Computed values

According to rev-vdW-DF2, Co(acac)3 adsorbed on Co/Si-terminated CoSi(100) precovered with 10.2 H per nm² (1.56 nm² cell, acac: acetylacetonate) has a maximum C-C bond length within the adsorbate of 1.51 Å, a max. Co-O bond length (adsorbate) of 1.89 Å and a C-O bond length of the adsorbed species of 1.28 Å. According to rev-vdW-DF2, Ti(cyclo[CCHCHCHCHCH]) adsorbed on Si/Ti-terminated C54-TiSi2(131) (axes a < b < c) has a maximum C-C bond length within the adsorbate of 1.49 Å. At the rev-vdW-DF2 level, Ir(EtCp)(chd) adsorbed on Ir(111) precovered with 3.7 NH per nm² (1.61 nm² cell, chd: 1,3-cyclohexadiene) (remark: the layer has a lower arrangement that the search missed; the search may have missed a lower arrangement of the layer) shows a maximum C-C bond length within the adsorbate of 1.54 Å and a max. Ir-C bond length (adsorbate) of 2.30 Å.